Crystal & System & Functional & Distance between the Au-Au neighbours that the load stretches most (at 0% strain) [Å] & Radius of the largest void, to the nearest nucleus (at 0% strain) [Å] & Radius of the largest void, to the nearest nucleus (at 18% strain) [Å] & Largest lateral slip between neighbouring atoms (at 18% strain) [Å] \\
\hline
clean Σ9 (221)[1$\bar{1}$0] symmetric tilt boundary of fcc Au & strained perpendicular to the boundary plane at 0 K, in-plane lattice constants frozen, 76-site cell, smallest lateral dimension 5.8 Å, interboundary distance 13 Å, ENCUT 450 eV, strain from the clean-bicrystal length & r²SCAN & 3.01 & 2.2 & 2.7 & 1.7 \\